Task: estimate the hybrid DFT (HSE06) result for the Cr2O3(010) surface (#71) (7.7 Å thin film) (remark: not the ground state).
Answer: net moment 1.20 μB/atom

Q: What does B3PW91 give for MnO6PdPt (#149)?
A: The net moment is 0.33 μB/atom.